When tetragonal VPd9Zn2 in No. 123 is calculated with r2SCAN meta-GGA, the Drude plasma frequency is 3.35 eV, the square root of the mean-square Fermi velocity is 2.76 ×10⁵ m/s, the product of electrical resistivity ρ and carrier mean free path λ is 14.1 ×10⁻¹⁶ Ω m², the minimum plasma frequency is 1.99 eV, the largest intraband plasma frequency is 3.85 eV and the resistivity × MFP along the best axis is 11.1 ×10⁻¹⁶ Ω m².
We ran r2SCAN+rVV10 on C5H9N2O8Y in C2221 and found that its nearest-neighbour N–H distance is 1.02 Å, its nearest-neighbour H–C distance is 1.09 Å, its nearest-neighbour C–O distance is 1.25 Å and its nearest-neighbour Y–O distance is 2.28 Å.
We ran r2SCAN meta-GGA on LiCaGdSe3 in C2/m and found that its hole effective mass at 10° from [101] is 0.34 m0, its effective hole mass along a direction tilted 24° from the c axis is 1.5 m0 and its effective hole mass parallel to b is 3.8 m0.
We ran r2SCAN meta-GGA on orthorhombic lithium orthothioborate in No. 62 and found that its energy separation between the two highest valence bands is 0.00 eV.
When triclinic C16H24Br4N2Zn in No. 1 is calculated with r2SCAN+rVV10, the heat of formation is -0.24 eV atom⁻¹.
When orthorhombic Y2Al in No. 63 is calculated with r2SCAN meta-GGA, the principal component of the electric field gradient at the aluminum site is -0.18 ×10²¹ V/m², the asymmetry parameter of the electric field gradient at Al is 0.35, the Al quadrupolar coupling constant CQ (absolute value) is 0.624 MHz and the maximum aluminum nuclear quadrupole resonance (NQR) frequency is 0.183 MHz.
When CsHgPd2F8 in P-1 is calculated with r2SCAN meta-GGA, the effective density of states at the valence band edge at room temperature is 4.2e+20 cm⁻³, the spacing between the uppermost valence band and the next one of like spin is 0.32 eV and the energy separation between the spin-up and spin-down valence-band maxima is 0.46 eV.
We ran r2SCAN meta-GGA on orthorhombic Nd3Ni2Sn7 in No. 65 and found that its ⟨q_Bader⟩(Nd) is 1.42 e, its ⟨q_Bader⟩(Ni) is -0.59 e and its ⟨q_Bader⟩(Sn) is -0.44 e.